DFT results

amorphous InGaZnO4, O atom (bonded to 1 In, 1 Ga and 2 Zn; 3.32 Å from the defect) at an O vacancy (charge +2; the missing O was bonded to 1 In, 1 Ga and 1 Zn; nearest metals Ga at 2.3 Å, In at 2.5 Å, Zn at 2.7 Å, Ga at 2.7 Å and Ga at 3.2 Å)
functional: HSE06 on r²SCAN geometries
remark: such values missed their lab check; a learned potential made the glass
nuclear quadrupole coupling constant C_Q of ¹⁷O: 1.86 MHz